| Formula | Space group | System | Method | Remark | Interstitial P–vacancy binding energy without zero-point correction (positive = attractive) [eV] | P–vacancy binding energy (relative to interstitial P, positive for attraction, with r2SCAN ZPE correction) [eV] |
|---|---|---|---|---|---|---|
| CoSi (cobalt monosilicide) | P2_13 | P bound to the Co vacancy, 6 Co and 4 Si around P, with one Si hop giving V_Si + Si_Co | r2SCAN+rVV10 on rescaled r2SCAN geometries | not checked against measurements | 3.50 | 3.51 |
| CoSi2 (cobalt disilicide) | Fm-3m | P bound to the Co vacancy, phosphorus with 8 Si in its first coordination shell | r2SCAN+rVV10 on rescaled r2SCAN geometries | not checked against measurements | 1.83 | 1.84 |
| AlTiN2 | I4_1/amd | P bound to the N vacancy, 3 Al and 3 Ti around the phosphorus atom | PBEsol on rescaled r2SCAN geometries | not checked against measurements; the small cell strains the interstitial, raising its energy | 5.98 | 5.97 |